r²SCAN run on AcMg2Cu (space group Cmcm, no. 63) finished: magnetization M = 0.00 μ_B/atom
HSE run on Bi2TiO5 (space group Cmc2_1, no. 36) finished: magnetization M = 0.00 μ_B/atom